Calculated properties

Crystal; Space group; Functional; Mean bond length between the Sb site and its 4 nearest neighbours [Å]
ordered Al0.25Ga0.75Sb0.75As0.25; Cm; r2SCAN; 2.646